Calculated properties

| crystal | space group | case | theory | remark | energy relative to the Cm order with 33% unlike pairs [meV/atom] |
|---|---|---|---|---|---|
| Hf4Se5Te3 | Cm | ordered, space group Cm, 50% unlike pairs | RPBE | doubtful: it includes the strain energy of another functional's geometry | -3.291 |